At the DFT-HSE06 level, Cl on the O site (ClO) in LiNbO3-type zinc metagermanate shows a (+1/0) thermodynamic transition level above the valence band edge of 3.67 eV and a (+1/0) thermodynamic transition level below the conduction band edge of 0.01 eV.
In experiments on SiC (6H, P63mc), the work function is 4.7 eV (300 K, n-type). At the DFT-r2SCAN level, the (011̄2) face of 57R-carborundum (space group R3m, No. 160) (terminated by SiC (out of Si₄C₄), with a half layer of Si₄C₄, a half layer of Si₄C₄, Si₂C₂ (out of Si₃C₃), Si₄C₃ (out of Si₄C₄) and Si₄C₄ beneath) shows a vacuum work function of 4.81 eV.
At the r²SCAN+rVV10 with HSE06 band edges level, the As self-interstitial (Asᵢ) in CuAu-type In₀.₅Ga₀.₅As shows a number of unpaired electrons per defect of charge +1 of 0.00 and a number of unpaired electrons per defect of charge 0 of 1.
At the DFT-r2SCAN level, the (110) face of Mg₂₃Th₆ (space group Fm3̄m, No. 225) (terminated by a half layer of Mg, with 2 Mg beneath) shows a specific surface energy of 1.05 J/m².
According to DFT-r2SCAN, Zr migration by the vacancy mechanism in Ag (space group Fm-3m) (fcc, on Ag's site, paired with a vacancy of Ag) has a ΔEm for 3D migration of 0.65 eV, a max. ETS over solute jumps of 0.65 eV, a diffusional activation energy of 1.51 eV, a monovacancy formation energy of 0.86 eV and a solute–vacancy pair binding energy (negative = repulsive) of -0.01 eV.
According to DFT-r2SCAN, a single strontium impurity atom in delta-AuSn (space group P6₃/mmc, No. 194) (remark: it replaces Sn) has a dissolution energy at saturation of 0.99 eV and a misfit volume ΔV of 10.4 Å³ per solute atom.
According to DFT-r2SCAN, Al on Zn's site next to interstitial H in InGaZnO4 (space group P2/m) (an ordered alloy) has a pair binding energy (positive = bound) for (Al_Zn–Hᵢ)⁺² formed from Al_Zn⁺¹ + Hᵢ⁺¹ of -0.54 eV.
At the r²SCAN with HSE06 band edges level, O vacancy in PbSb2O6-type CaSb2O6 (space group P-31m) (in the growth that favours it most) shows a formation energy at the VBM for charge state +2 of -2.96 eV, a formation energy at the VBM for charge state +1 of -0.63 eV, a formation energy at the VBM for charge state 0 of 1.88 eV, a formation energy at the VBM for charge state -1 of 6.36 eV and a formation energy at the VBM for charge state -2 of 11.30 eV.
According to r²SCAN+U, the (011) face of manganous sulfate (space group Cmcm, No. 63) (terminated by 2 O, with 2 O and S beneath) has an outward relaxation of surface O atoms relative to the slab center of -0.08 Å.
According to r²SCAN with HSE06 band edges, Al vacancy in SrAl2S4 (space group Fddd) (site 32h at 0.08 0.3 0.25) (remark: further charges may be stable) has an emission FWHM at room temperature for electron capture in charge state -2 of 0.51 eV.
At the DFT-r2SCAN level, molybdenum hemicarbide (space group Pnnm, No. 58) shows a volume of 12.4 Å³/atom.
At the r²SCAN with HSE06 band edges level, Mg on Tl's site in Li5TlO4 (space group P42/nmc) shows a ZPL position for electron capture by a center of charge 0 of 2.10 eV, a Franck–Condon shift for electron capture at charge 0 of 1.10 eV, an avg. phonon energy (e⁻ capture at q = 0) of 57 meV, a lower bound on the Huang–Rhys factor S for electron capture in charge state 0 of 19.4, a classical barrier for electron capture by multiphonon emission at a center of charge 0 of 0.23 eV and a vertical emission energy for radiative electron capture by the 0 state of 1.00 eV.
According to r²SCAN with HSE06 band edges, interstitial H in HfZrO4 (space group P-1) has a (+1/-1) thermodynamic transition level above the valence band edge of 3.89 eV and a (+1/-1) thermodynamic transition level below the conduction band edge of 1.49 eV.
At the r²SCAN with HSE06 band edges level, N on O's site in Sr3O(CO4) (space group I4/mcm) (site 16l at 0.12 0.62 0.33, in the growth that favours it most) shows a defect formation energy E^f for a mid-gap Fermi level of 1.43 eV.
At the r²SCAN+rVV10 with HSE06 band edges level, the Te self-interstitial (Teᵢ) in hexagonal cadmium(II) telluride (growth conditions giving the lowest defect formation energy) shows a defect formation energy E^f for a mid-gap Fermi level of 1.63 eV.
At the r²SCAN with HSE06 band edges level, a F vacancy (VF) in BaF₇P (space group P1̄, No. 2) (Wyckoff site 2i, x = 0.28, y = 0.59, z = 0.59) shows a ZPL energy for hole capture by the -1 charge state of 4.86 eV, a Franck–Condon relaxation energy on hole trapping by the -1 charge state of 2.71 eV, a mean phonon energy of the q → q + 1 hole-capture transition with q = -1 of 53 meV, a lower limit on the Huang–Rhys factor for hole capture by a center of charge -1 of 51.1, a classical hole capture barrier (q = -1) of 0.43 eV and a PL peak position for radiative hole capture by the -1 charge state of 2.15 eV.